Calculated properties

monoclinic AgSbO<sub>2</sub> (C2/c, no. 15)
functional: r²SCAN+D4
static k value: 15.9

K2ZnGeO4 (#82)
functional: vdW-DF-C09
formation energy from the elements: -1.86 eV per atom

Mg2C (Fm-3m), +3% biaxial strain in the (001) plane, other dimensions held
functional: r²SCAN
average nearest-neighbor distance ⟨d<sub>NN</sub>⟩: 2.395 Å
minimum first-shell distance around C: 2.395 Å
maximum first-shell bond length around carbon: 2.395 Å

rhombohedral LaSrSbS (R3m, no. 160)
functional: HSE
atomic volume: 31.7 Å³ per atom

rhombohedral Zn<sub>2</sub>Be<sub>3</sub>SeTe<sub>4</sub> (R3m, no. 160)
functional: GGA-PBEsol
calculated minimum direct band gap: 1.192 eV

orthorhombic BSeCl (Amm2, no. 38), +1% [010] uniaxial strain
functional: LDA
lowest optical-branch frequency at the BZ center (negative for an imaginary mode): 59.85 cm^-1

tetragonal CuKC<sub>2</sub> (P4/mmm, no. 123)
functional: HISS+SOC
single-crystal elastic constant C13: 0.86 GPa
single-crystal elastic constant C33: 323.4 GPa
single-crystal elastic constant C44: 2.31 GPa
Voigt-Reuss-Hill Poisson ratio ν<sub>VRH</sub>: 0.287

trigonal SrBa<sub>2</sub>As<sub>2</sub> (P-3m1, no. 164), (0001) in-plane biaxial strain of +1.5%
functional: GGA-PBEsol
atomic volume: 35.6 Å³ per atom

CSi11 (Pmm2)
functional: HSE
calculated minimum direct band gap: 0.390 eV

trigonal BiTlMgCl<sub>6</sub> (P312, no. 149), (11-20) in-plane biaxial strain of -2.4%
functional: RS-DDH
calculated minimum direct band gap: 5.426 eV

cubic K<sub>6</sub>OSI<sub>2</sub> (Fm-3m, no. 225)
functional: GGA-PBEsol
single-crystal elastic constant C44: 5.83 GPa
Voigt-Reuss-Hill Poisson ratio ν<sub>VRH</sub>: 0.274
v<sub>L</sub> (polycrystal): 3.373 km/s
polycrystalline transverse sound velocity: 1.882 km/s
elastic-constant Debye temperature T<sub>D</sub>: 191.2 K

tetragonal SnPtPd<sub>2</sub> (P4/mmm, no. 123)
functional: revTPSS
electronic density of states near the Fermi level (within about 0.4 eV): 0.361 states/eV per atom

monoclinic NiZn<sub>5</sub>O<sub>6</sub> (C2/m, no. 12), [100]–[010] shear strain: +3%
functional: WC
largest atomic spin magnetic moment: 1.536 μB

rhombohedral Ga<sub>4</sub>InPAs<sub>4</sub> (R3m, no. 160), (0001) in-plane biaxial strain of +0.75%
functional: r²SCAN
atomic volume: 23.6 Å³ per atom

hexagonal GaPd<sub>2</sub>La<sub>2</sub>As (P-6m2, no. 187)
functional: GGA-PBEsol
formation energy from the elements: -1.00 eV per atom

cubic HgF<sub>2</sub>
functional: GGA-PBEsol
Voigt–Reuss–Hill shear modulus: 15.83 GPa
E<sub>VRH</sub>: 45.17 GPa
single-crystal elastic constant C11: 152.4 GPa
single-crystal elastic constant C12: 77.47 GPa
single-crystal elastic constant C44: 8.11 GPa
maximum zone-centre vibrational frequency of the computational cell: 363.8 cm^-1